carbon ditelluride (Cmce, No. 64), at a pressure of 3 GPa by r2SCAN+D3(BJ) -> softest optical mode frequency at q = 0 (negative if unstable) 43.02 cm-1
C14H10Al2Cl4O4 (P-1, No. 2) by rVV10 -> softest optical mode frequency at q = 0 (negative if unstable) 41.87 cm-1
Cs2KVBr6 (Fm-3m) by MACE-MPA-0 (machine-learned potential) -> softest optical mode frequency at q = 0 (negative if unstable) 17.92 cm-1
TiNbSb (I4/mmm, No. 139) by PET-OMat-S (machine-learned potential) -> softest optical mode frequency at q = 0 (negative if unstable) 91.27 cm-1
NbNiCo2 (P4/mmm) by PET-OMat-S (machine-learned potential) -> softest optical mode frequency at q = 0 (negative if unstable) 168.5 cm-1
BaSrZrS4 (P21/m, No. 11) by PET-MAD-S 1.6 (machine-learned potential) -> softest optical mode frequency at q = 0 (negative if unstable) -62.69 cm-1
C30H32N2O2 (P-1), at 2 GPa by rVV10 -> softest optical mode frequency at q = 0 (negative if unstable) 61.18 cm-1
Mo3Co2NiSi3 (P3m1, No. 156) by PET-OMat-S (machine-learned potential) -> softest optical mode frequency at q = 0 (negative if unstable) 75.37 cm-1
Ag2PbSiO4 (P-6m2, No. 187) by PET-OMat-S (machine-learned potential) -> softest optical mode frequency at q = 0 (negative if unstable) -303.8 cm-1
PtAu3Pd3Al (C2/c, No. 15) by PET-OMat-S (machine-learned potential) -> softest optical mode frequency at q = 0 (negative if unstable) 28.54 cm-1
Cd7S3SeTe3 (R3m, No. 160) by SevenNet-0 (machine-learned potential) -> softest optical mode frequency at q = 0 (negative if unstable) -26.27 cm-1
AgY3As2Te2 (P-4m2, No. 115) by PET-MAD-S 1.6 (machine-learned potential) -> softest optical mode frequency at q = 0 (negative if unstable) 14.71 cm-1
Mn2Fe3Pd2 (I4mm, No. 107) by PET-OMat-S (machine-learned potential) -> softest optical mode frequency at q = 0 (negative if unstable) 83.15 cm-1
Ru3Ni2Cu (P4mm, No. 99) by PET-OMat-S (machine-learned potential) -> softest optical mode frequency at q = 0 (negative if unstable) 89.56 cm-1
Zr2Pt7 (C2/m, No. 12) by MACE-MPA-0 (machine-learned potential) -> softest optical mode frequency at q = 0 (negative if unstable) -70.97 cm-1
1T-hafnium(IV) telluride by rev-vdW-DF2 -> softest optical mode frequency at q = 0 (negative if unstable) 96.23 cm-1
Ga6NP3As2 (Pm, No. 6) by GFN1-xTB (tight binding) -> softest optical mode frequency at q = 0 (negative if unstable) 52.06 cm-1
MnPd2Co (I4/mmm) by PBEsol -> softest optical mode frequency at q = 0 (negative if unstable) 133.1 cm-1
GdAgS2 (I41md) by PET-OMat-S (machine-learned potential) -> softest optical mode frequency at q = 0 (negative if unstable) -31.15 cm-1
IrCo2Ni8 (C2/m, No. 12) by PET-OMat-S (machine-learned potential) -> softest optical mode frequency at q = 0 (negative if unstable) 127.6 cm-1
Cu2TeI6 (R-3, No. 148) by rVV10 -> softest optical mode frequency at q = 0 (negative if unstable) 30.56 cm-1
Zr2NbGe2 (P4/mbm, No. 127) by PBEsol -> softest optical mode frequency at q = 0 (negative if unstable) 116.5 cm-1
GaInCr2O8 (P-3m1, No. 164) by SevenNet-l3i5 (machine-learned potential) -> softest optical mode frequency at q = 0 (negative if unstable) -77.70 cm-1
Ru6Al5Sn (Cmmm) by PET-MAD-S 1.6 (machine-learned potential) -> softest optical mode frequency at q = 0 (negative if unstable) 116.8 cm-1